Task: estimate the PBE result for a nanosheet of HfTiSiGeTe8.
Answer: alloy formation energy referenced to the corresponding HfTiGe2Te8 and HfTiSi2Te8 sheets 1.130 meV/atom